DFT results

tetragonal GeO2, Va_O–Va_Ge pair, charge -1, spin 1/2, about Cs symmetry, nucleus: O with 2 Ge at 1.78 Å, 2.78 Å from the atom with the most spin, mean of 2 alike; DD-PBE0 on HSE06 geometries (remark: the sign means little, as η is near 1); oxygen-17 quadrupole coupling constant (QCC) -6.80 MHz
reaction [Mo(H2O)6]³⁺ + F⁻ ⇌ [MoF(H2O)5]²⁺ + H2O in aqueous solution; r2SCAN-D4/SMD//B3LYP-D4 with no outer waters (remark: the same calculation in ωB97M-V/SMD missed its lab check; the method's mean absolute error on like measurements is 8.8 log units); log10 K_assoc at T = 25 °C 23.6